First-principles data

gas-phase reaction BeCl2⁻ → BeCl⁻ + Cl by ωB97M-V//ωB97X-D3(BJ) (remark: not checked against measurements) => 0 K dissociation energy 4.60 eV
MoOCl3⁺ → O⁺ + MoCl3 in the gas phase by ωB97M-V//ωB97X-D3(BJ) (remark: not checked against measurements) => 0 K dissociation energy 10.75 eV
gas-phase dissociation AlMe2Cl⁺ → AlMeCl + CH3⁺ by ωB97M-V//ωB97X-D3(BJ) (remark: not checked against measurements) => 0 K dissociation energy 3.86 eV
gas-phase dissociation RuMe(CO)2⁻ → RuMe(CO)⁻ + CO by ωB97M-V//ωB97X-D3(BJ) (remark: not checked against measurements; unsure, as CCSD(T) disagrees; a ground state's spin is unsure) => 0 K dissociation energy 2.17 eV
unimolecular gas-phase decomposition of the rearranged TaCl3Br2 monocation to TaCl3Br + Br⁺ by ωB97M-V//ωB97X-D3(BJ) (remark: not checked against measurements) => 0 K dissociation energy 4.93 eV
the gas-phase dissociation Co(CO)2(NO)(N2)⁻ (in loosely held pieces) → Co(CO)(NO)(N2)⁻ + CO by ωB97M-V//ωB97X-D3(BJ) (remark: not checked against measurements; the double hybrid and the other functionals disagree; spin-contaminated) => 0 K dissociation energy 1.13 eV
gas-phase dissociation W(O)Me2⁺ → W(O)Me + CH3⁺ by ωB97M-V//ωB97X-D3(BJ) (remark: not checked against measurements) => 0 K dissociation energy 5.65 eV
gas-phase dissociation Zr(MeCp)2(OMe)⁻ → Zr(MeCp)(OMe)⁻ + MeCp by ωB97M-V//ωB97X-D3(BJ) (remark: not checked against measurements; a ground state's spin is unsure; more diffuse functions might bind the anion more) => 0 K dissociation energy 4.16 eV
InF2I⁺ → F⁺ + InFI in the gas phase by ωB97M-V//ωB97X-D3(BJ) (remark: not checked against measurements) => 0 K dissociation energy 11.75 eV
gas-phase dissociation TiMe4⁻ → TiMe3 + CH3⁻ by ωB97M-V//ωB97X-D3(BJ) (remark: not checked against measurements) => 0 K dissociation energy 3.37 eV
gas-phase dissociation WCl5(NHMe)⁻ → WCl4(NHMe) + Cl⁻ by ωB97M-V//ωB97X-D3(BJ) (remark: not checked against measurements; far from the other functionals) => 0 K dissociation energy 2.18 eV
gas-phase dissociation As(CF3)⁺ (rearranged) → As + CF3⁺ by ωB97M-V//ωB97X-D3(BJ) (remark: not checked against measurements) => 0 K dissociation energy 2.77 eV
gas-phase fragmentation of precursor ion GaH(PH3)⁺ to product ion GaH⁺ and neutral PH3 by ωB97M-V//ωB97X-D3(BJ) (remark: not checked against measurements) => 0 K dissociation energy 1.27 eV
gas-phase dissociation BBr3(thf)⁻ (in loosely held pieces) → BBr3⁻ + THF, thf: tetrahydrofuran by ωB97M-V//ωB97X-D3(BJ) (remark: not checked against measurements) => 0 K dissociation energy 0.33 eV
the gas-phase dissociation Mo(CO)5(PF3)⁺ → Mo(CO)4(PF3) + CO⁺ by ωB97M-V//ωB97X-D3(BJ) (remark: not checked against measurements; far from the other functionals) => 0 K dissociation energy 7.78 eV
the gas-phase dissociation CrOBr2⁻ → CrOBr⁻ + Br by ωB97M-V//ωB97X-D3(BJ) (remark: not checked against measurements; unsure, as CCSD(T) disagrees) => 0 K dissociation energy 3.99 eV
unimolecular decomposition BO2⁻ → O⁻ + BO in vacuum by ωB97M-V//ωB97X-D3(BJ) (remark: not checked against measurements) => 0 K dissociation energy 8.57 eV
gas-phase fragmentation reaction [GeF3(NH2)]⁺ → [NH2]⁺ + GeF3 by ωB97M-V//ωB97X-D3(BJ) (remark: not checked against measurements) => 0 K dissociation energy 4.15 eV
gas-phase dissociation In(NMe2)⁺ → In + NMe2⁺ by ωB97M-V//ωB97X-D3(BJ) (remark: not checked against measurements; a ground state's spin is unsure; the ion is taken intact, though it has a lower isomer) => 0 K dissociation energy 4.39 eV
the gas-phase dissociation Pt(O2CH)2⁻ (rearranged) → Pt(O2CH) + O2CH⁻ by ωB97M-V//ωB97X-D3(BJ) (remark: not checked against measurements) => 0 K dissociation energy 3.06 eV
I loss from GeCl2I⁺ to give GeCl2⁺ in the gas phase by ωB97M-V//ωB97X-D3(BJ) (remark: not checked against measurements) => 0 K dissociation energy 2.62 eV
SiClI2⁺ → Cl⁺ + SiI2 in the gas phase by ωB97M-V//ωB97X-D3(BJ) (remark: not checked against measurements) => 0 K dissociation energy 8.50 eV
gas-phase dissociation SnMe3F⁻ → SnMe3 + F⁻ by ωB97M-V//ωB97X-D3(BJ) (remark: not checked against measurements; the ion is at best metastable; a dipole-bound anion wouldn't show in this basis) => 0 K dissociation energy 1.79 eV
H loss from SnH2I⁺ to give SnHI⁺ in the gas phase by ωB97M-V//ωB97X-D3(BJ) (remark: not checked against measurements) => 0 K dissociation energy 2.78 eV